According to optB86b-vdW, the (010) surface of PtGe2 (space group Pnnm) (12.4 Å film) has a density of states within about 0.2 eV of the Fermi energy of 0.436 states/eV per atom.